[HSE06 hybrid DFT] (101) Cs2PSe5 surface [P-1], Cs termination above 3 Se, from the bulk band edges: E_vac − E_VBM = 4.66 eV
[r2SCAN+rVV10] GeSb3 [R-3m]: volume per atom = 28.4 Å3/atom
[r2SCAN meta-GGA] (11-20) CdAl4As4Se surface [R3m], CdAl4As4Se termination above CdAl4As4Se: offset of the empty surface band minimum below the bulk CBM = 0.46 eV, half the trace of the surface stress tensor (tensile positive) = 0.7 N/m
[HSE06 hybrid DFT] Ga2O3 [C2/m], H migration by the interstitial mechanism, β-phase, charge +1: E_mig along [0 1 0] = 0.38 eV
[r2SCAN with HSE06 band edges] ordered Hf0.75Zr0.25O2 [P1], vacancy on the O sublattice, 1a site at x = 0.34, y = 0.64, z = 0.6, growth conditions giving the lowest defect formation energy (remark: further charges may be stable): defect formation energy at the valence band maximum (q = +2) = -6.25 eV, defect formation energy at the valence band maximum (q = +1) = -2.73 eV, defect formation energy at the valence band maximum (q = 0) = 1.32 eV
[r2SCAN meta-GGA] C0.931Si0.069 [Fd-3m], randomly substituted solid solution: volume per atom = 6.3 Å3/atom
[r2SCAN+rVV10] IO2F [P212121], (100) surface, ending in F over I and O: γ_surf = 0.40 J m-2
[r2SCAN meta-GGA] CaTe3O8 [C2/c], self-trapped hole: polaron self-trapping energy = 0.41 eV, energy level above the valence band maximum = 1.27 eV, distortion energy E_dist = 0.86 eV
[HSE06 hybrid DFT] red copper oxide, diffusion of interstitial H, cuprite, q=+1 (remark: this method missed its lab check): 3D migration barrier = 0.19 eV
[HSE06 hybrid DFT] Nd2NCl3 [Pbcn], (010) surface, ending in 0.5 Cl (out of NCl) over Nd, Cl, NCl0.5 (out of NCl) and Cl, from the bulk band edges (remark: 4f levels left out): E_vac − E_VBM = 6.64 eV
[r2SCAN+rVV10] CaCu2F12 [P-4m2]: layer thickness d (between outermost atomic centres) = 7.04 Å, monolayer strain on release from the crystal = -7.3 %, basal spacing of the crystal = 6.09 Å, closest atomic contact between neighboring layers = 2.59 Å
[HSE06 hybrid DFT] SrPb3Br8 [R-3m]: calculated monolayer bandgap E_g = 3.89 eV
[r2SCAN with HSE06 band edges] silver(I) selenite [P21/c], vacancy on the O sublattice, atomic position 4e: 0.31, 0.22, 0.81 (remark: further charges may be stable; From another starting structure this defect rearranged the whole cell, so a lower form exists, its energies are upper limits, and its levels may be wrong): zero-phonon line for electron capture in charge state +1 = 1.88 eV, Franck-Condon shift d_FC for capture of an electron by a center of charge +1 = 0.61 eV, mean energy of the phonons coupled to electron capture by a center of charge +1 = 52 meV, classical barrier for nonradiative electron capture in the +1 charge state = 0.66 eV, peak emission energy E_em for electron capture at charge +1 (if radiative) = 1.27 eV, FWHM at 300 K of the luminescence from electron capture by a centre of charge +1 = 0.48 eV
[r2SCAN meta-GGA] (110) Co4Ga3Ge surface [P4/mmm], Co4Ga3Ge termination above Co4Ga3Ge: work function = 4.76 eV
[r2SCAN meta-GGA] Ta5VC6 [C2/m], neutral vacancy on the vanadium sublattice, V-rich regime: unrelaxed formation energy E_f = 3.84 eV, Δμ_tot = 1.3 μ_B
[r2SCAN meta-GGA] Hf5Te4 [I4/m], aluminum dissolved at low concentration (remark: it replaces Te; with a chemical potential of -1.36 eV for the replaced atom): heat of solution ΔH_sol from the pure element = 0.78 eV